{"formula": "wurtzite ZnO", "sg": "P63mc", "case": "As on O's site, charge 0, spin 1/2, about Cs symmetry, nucleus: Zn with 3 O at 1.96 to 1.98 Å and 1 As at 2.35 Å, 2.35 Å from the atom with the most spin", "xc": "PBEsol on HSE06 geometries", "remark": "the isotropic part lacks core polarization", "⁶⁷Zn isotropic hyperfine interaction A_iso [MHz]": 5.37, "⁶⁷Zn anisotropic hyperfine constant b (A∥ = a + 2b) [MHz]": 4.64}